Simulation summary

| formula | symmetry | case | functional | computed band gap [eV] |
|---|---|---|---|---|
| CaCu₂O₄ | I4₁/a | using the SrCu₂O₄ cell parameters | AM05 | 0.5 |
| CLiNO | R3̄ | - | HSE06 | 6.5 |
| ordered Cd₀.₅Hg₀.₅Se₀.₇₅S₀.₂₅ | C2 | - | PBEsol | 0.0 |
| Cs2ZnGeCl6 | Fm-3m | - | optB86b-vdW+U | 2.0 |
| AlTaO4 | F-43m | - | LC-ωPBE | 11.8 |
| CuRh₂W | Pmmm | - | PBEsol | 0.0 |
| RbLiTiF6 | P312 | - | DD-r2SCANH+SOC | 11.3 |
| AgTiZr₂ | P4/mmm | - | HSE06 | 0.0 |
| ordered Cd₀.₈Mg₀.₂Se₀.₂Te₀.₈ | R3m | - | HSE06 | 1.4 |
| Al2C3 | C2/m | on the lattice of Mg2C3 | MGGAC | 0.0 |
| MoS₆W₂ | Cm | - | r2SCAN+D3(BJ) | 1.1 |
| InHfF5 | Imm2 | on the lattice of InTiF5 | r2SCAN+SOC | 3.5 |